ωB97M-V/SMD//B3LYP-D4 gives the second transition state in the aqueous cleavage of the Si-Ge bond of SiF3-Ge(GeH3)3 (a cluster model of SiGe) by OH⁻ (3 further explicit waters, etchant at 1 mol/L, associative path; at this point: Si-Ge breaks) a WBI(Si–Ge_leaving) of 0.18, a central Si atomic charge (IAO) of 2.04 e and an IAO partial charge of the leaving germanium atom of -0.40 e. ωB97M-V/SMD//B3LYP-D4 gives the first transition structure for solution-phase (water) oxidation of the Si–Ge linkage of Si(GeH3)(OH)F–GeH3, a cluster model of SiGe, by HO2⁻ (3 further explicit waters, etchant at 1 mol/L, multistep oxidation; at this point: Si-O forms and 2 H transfers) a WBI(Si–Ge_leaving) of 0.91, a central Si atomic charge (IAO) of 1.19 e, an IAO partial charge of the leaving germanium atom of 0.15 e and a forming-bond Si–O Wiberg index of 0.30. ωB97M-V/SMD//B3LYP-D4 predicts that TS-2 of aqueous HF2⁻ attack, with NH4⁺, cleaving the Si–Ge bond in Si(GeH3)3-GeH3, a SiGe cluster model (3 further explicit waters, etchant at 1 mol/L, its parts already together, direct path with no adduct; at this point: H transfer) has a WBI(Si–Ge_leaving) of 0.04, a central Si atomic charge (IAO) of 0.63 e and an IAO partial charge of the leaving germanium atom of -0.07 e. ωB97M-V/SMD//B3LYP-D4 gives the intermediate in the aqueous oxidation of the Si-Ge bond of SiH(GeH3)(OH)-GeH3 (a cluster model of SiGe) by H2O2 with HCl (3 further explicit waters, etchant at 1 mol/L, its parts already together, multistep oxidation; at this point: adduct) a WBI(Si–Ge_leaving) of 0.97, a central Si atomic charge (IAO) of 0.69 e and an IAO partial charge of the leaving germanium atom of 0.23 e. ωB97M-V/SMD//B3LYP-D4 gives the first intermediate for cleavage by aqueous F⁻ of the Si–Ge bond joining Si(OH)2F to GeH3 in a SiGe cluster model (3 further explicit waters, etchant at 1 mol/L, associative path; at this point: adduct) a WBI(Si–Ge_leaving) of 0.86, a central Si atomic charge (IAO) of 1.63 e and an IAO partial charge of the leaving germanium atom of 0.10 e. ωB97M-V/SMD//B3LYP-D4 predicts that intermediate 1 in the scission of the Si-Ge bond of SiGe (cluster model Si(GeH3)(OH)2-GeH3) by the HF2⁻ anion in an aqueous medium (1 further explicit water, etchant at 1 mol/L, associative path; at this point: adduct) has a WBI(Si–Ge_leaving) of 0.89, a central Si atomic charge (IAO) of 1.22 e, an IAO partial charge of the leaving germanium atom of 0.13 e and a WBI of the newly formed Si–F bond of 0.43. ωB97M-V/SMD//B3LYP-D4 predicts that the earliest transition state on the aqueous H2SO5 oxidation path of the Si-Ge bond of the SiGe cluster Si(OH)3-GeH3 (3 further explicit waters, etchant at 1 mol/L, its parts already together, multistep oxidation; at this point: Si-O forms and 2 H transfers) has a WBI(Si–Ge_leaving) of 0.91, a central Si atomic charge (IAO) of 1.53 e, an IAO partial charge of the leaving germanium atom of 0.17 e and a forming-bond Si–O Wiberg index of 0.19. ωB97M-V/SMD//B3LYP-D4 gives the second transition state in the aqueous cleavage of the Si-Ge bond of SiF3-Ge(SiH3)3 (a cluster model of SiGe) by water (3 further explicit waters, in pure water, associative path; at this point: Si-Ge breaks) a WBI(Si–Ge_leaving) of 0.24, a central Si atomic charge (IAO) of 2.02 e and an IAO partial charge of the leaving germanium atom of -0.58 e.